isolated W_ad on Cu(110) (biaxial tension, ε = 1.5%)
functional: r²SCAN+rVV10
remark: this method missed its lab check on metal adatoms; functionals disagree on its spin; one such structure, met by chance
adsorption energy from the free atom, once it has entered or rearranged the surface: -5.001 eV

a single Pd adatom at a B step (with a triangular microfacet) of Al(111)
functional: r²SCAN+rVV10
remark: this method missed its lab check on metal adatoms; one such structure, met by chance
adsorption energy from the free atom, once it has entered or rearranged the surface: -5.678 eV